Calculated properties

Task: estimate the r2SCAN meta-GGA result for Zn2MgSrF8 (Cmmm).
Answer: lattice constant a 6.692 Å, lattice constant b 7.031 Å and lattice constant c 6.647 Å

Q: What does r2SCAN+rVV10 give for a (010) slab of NiZr2S4 (Cm) (9.1 Å thick layer)?
A: The surface energy is 1.16 J/m2.

Task: estimate the r2SCAN+rVV10 result for a (110) slab of GaCoTi2 (P4/mmm) (3.9 Å thick layer).
Answer: work function 4.17 eV

Q: What does HSE06 hybrid DFT give for Vac_S^{0} (site 3 of 3) in Zn4Cd2S3Se3 (P3m1) (48-atom cell, chemical potentials of the pure elements)?
A: The defect formation energy is 3.88 eV.

Task: estimate the GGA-PBEsol result for a (010) film of Y3Si (about 14 Å thick, with La for the outermost Y).
Answer: density of states within about 0.2 eV of the Fermi level 1.304 states/eV per atom

Q: What does vdW-DF2 give for a (001) slab of Pt3Rh2 (I4/mmm) (9.7 Å thick layer)?
A: The work function is 5.93 eV.

Task: estimate the optB86b-vdW result for ordered In0.2Al0.8P0.4As0.6 (Imm2).
Answer: calculated band gap 1.24 eV

Task: estimate the HSE06 hybrid DFT result for a (100) slab of BiSb3Se6 (P2_1/m) (11.4 Å thick layer).
Answer: calculated smallest direct gap 1.168 eV